Simulation summary

## La2RhScZn2 [I4/mmm]
r²SCAN+D3(BJ) results
E_form: -0.43 eV atom⁻¹